Computed values

## 2H-aluminium nitride, aluminum-site cobalt (Co_Al), charge -2, spin 1, about C1 symmetry, nucleus: Al with 4 N at 1.88 to 1.89 Å, 5.02 Å from the atom with the most spin
DFT-HSE06 results
remark: the isotropic part lacks core polarization
smallest-magnitude principal component of A(²⁷Al): 2.47 MHz
aluminum-27 A-tensor principal value ranked second by magnitude: 2.48 MHz
²⁷Al principal hyperfine constant Aii (largest in magnitude): 3.54 MHz

## alpha-aluminum(III) oxide (space group R-3c), vacancy–yttrium complex (Vac_Al–Y_Al), charge 0, spin 1/2, about C1 symmetry, nucleus: Al with 6 O at 1.86 to 1.94 Å, 1.89 Å from the atom with the most spin
DFT-HSE06 results
remark: a lower, rearranged state exists; the isotropic part lacks core polarization
smallest-magnitude principal component of A(²⁷Al): -16.9 MHz
aluminum-27 A-tensor principal value ranked second by magnitude: -20.1 MHz
²⁷Al principal hyperfine constant Aii (largest in magnitude): -20.4 MHz